Computed values

With r2SCAN on HSE06 geometries, we obtain for Bi on Zr's site in monoclinic ZrO2 in P21/c (charge 0, spin 1/2, about C1 symmetry, nucleus: Zr with 7 O at 2.05 to 2.28 Å, 3.95 Å from the atom with the most spin) (remark: this charge is never the stable one; the isotropic part lacks core polarization; in a test radical the isotropic part was over 25% off the all-electron value) a ⁹¹Zr anisotropic hyperfine coupling constant b (A∥ = a + 2b) of -1.26 MHz. Calculations on a surface Rh atom (bonded to 9 Rh, and to Cl of the adsorbate; level with the adsorbate-free surface's top heavy atom; one of 3 alike) beside intact adsorbed SiHCl3 on bare Rh(111) (coverage 1.01 per nm²) with PBEsol ΔSCF on r2SCAN+rVV10 geometries (remark: its lab check passed, but had no case like this; at best metastable, as a reacted form is lower) yield a BE(Rh 3d5/2) relative to the Fermi edge with single-line experimental calibration of 306.78 eV and a ΔEB(Rh 3d5/2) relative to the substrate line of -0.44 eV.